r²SCAN+rVV10 run on orthorhombic Al2SnO4 in Ama2, orthorhombic finished: net moment = 0.00 μB/atom
r²SCAN run on MgCdZnP2 in P2/m finished: net moment = 0.00 μB/atom
rev-vdW-DF2 run on rhombohedral KBiTe2 in R-3m, rhombohedral finished: net moment = 0.00 μB/atom
PBEsol run on Li3CaC2 in P4/mmm finished: net moment = 0.00 μB/atom
r²SCAN run on Cs2Pb2Si4O11 in Fmm2 finished: net moment = 0.00 μB/atom
r²SCAN+rVV10 run on Cs2NbBr6 in Fm-3m finished: net moment = 0.11 μB/atom
r²SCAN run on hexagonal SiP2O7 (silicon pyrophosphate) in P6_3/m, hexagonal finished: net moment = 0.00 μB/atom
r²SCAN+rVV10 run on hexagonal NaTe in P6_3/mmc, hexagonal finished: net moment = 0.00 μB/atom
r²SCAN run on tetragonal ZrSiAs in P4/nmm, tetragonal finished: net moment = 0.00 μB/atom
r²SCAN+rVV10 run on wurtzite-stannite Cu2CdSiSe4 finished: net moment = 0.00 μB/atom
r²SCAN run on Sc2GeB2 in Cmmm finished: net moment = 0.00 μB/atom
r²SCAN run on hexagonal NaB2 in P6/mmm, hexagonal finished: net moment = 0.00 μB/atom